We ran LAK on Na<sub>2</sub>SeS (space group P6<sub>3</sub>mc, #186) and found that its average volume per atom is 23.4 Å³ per atom.
When HfBa<sub>2</sub>S<sub>2</sub>Se<sub>2</sub> (space group I4/mmm, #139) (+1.2% biaxial strain in the (001) plane) is calculated with DFT-r2SCAN, the average volume per atom is 29.4 Å³ per atom.
When InTi (space group Pnma, #62) is calculated with DFT-PBEsol, the average volume per atom is 18.7 Å³ per atom.
We ran PET-MAD-S 1.6 (machine-learned potential) on HfZnO<sub>3</sub> (space group R-3, #148) and found that its average volume per atom is 11.5 Å³ per atom.